Formula & Space group & System & Theory & Remark & Result \\
\hline
ScMo2O6 & P42/mnm & (101) surface & DFT (r2SCAN) & - & surface formation energy 1.01 J/m² \\
B2 Ir1 Mo2 & Pnnm & - & DFT (r2SCAN) & - & shear modulus μ 156 GPa; Young modulus 405 GPa \\
Ca3 Ge4 Ni4(100) & Immm & spin-paired calculation & DFT (r2SCAN) & - & surface formation energy 0.95 J/m² \\
Au2 Cd1 Th2 & P4/mbm & - & DFT (r2SCAN) & - & cell volume per atom 25.5 Å^3/atom \\
Co1 Si3 Th1(112) & I4mm & spin-paired calculation & DFT (r2SCAN) & - & surface formation energy 1.43 J/m² \\
C16 Cd1 Co15 O48 & R-3 & - & r2SCAN+U & - & bulk modulus K 131 GPa \\
O7 Pd1 Sm4 & P-1 & - & DFT (r2SCAN) & - & density 7.89 g/cc; E_hull (compound itself excluded from the hull) 7 meV per atom \\
Al5 Co1 Mn1 & P4/mmm & elements: Al and Co & DFT (r2SCAN) & - & formation energy E_f of the most favorable Al–Co swap defect 1.68 eV \\
Na1 O6 Ta1 W1 & Imma & - & r2SCAN+rVV10 & - & cell volume per atom 15.3 Å^3/atom \\
orthorhombic yttrium molybdate & Pbcn & - & r2SCAN+U & - & bulk modulus K 32 GPa \\
barium superoxide (Ba(O2)2) & C2/c & (010) facet & DFT (r2SCAN) & - & surface formation energy 0.27 J/m² \\
Ca2 La1 O6 Ta1 & Pc & - & DFT (r2SCAN) & - & density 6.04 g/cc; E_hull (compound itself excluded from the hull) -9 meV per atom; cohesive energy of the solid 6.76 eV/atom \\
Cr4Sn3(BP3O12)(PO4)5 & Cm & - & r2SCAN+U & - & density 3.87 g/cc; E_hull (compound itself excluded from the hull) 144 meV per atom \\
Ba1 Cu1 Dy1 Te3(011) & Cmcm & - & DFT (r2SCAN) & - & surface formation energy 0.37 J/m² \\
Ca2 Mo3 O8 & P-1 & - & r2SCAN+U & the magnetic order is undecided & maximum local magnetic moment 1.08 Bohr magnetons; magnetisation μ_0M 0.13 T \\
In1 Na1 Te4 Zn2 & I-42m & - & HSE06+D3 & - & cell volume per atom 31.4 Å^3/atom \\